Task: estimate the r²SCAN+rVV10 result for Li2TiMoO6 [R3].
Answer: volume 9.9 Å^3/atom

Q: What does r²SCAN+D4 give for tetragonal CdCl₂ [No. 141]?
A: The electron effective mass m* is 0.42 m_e.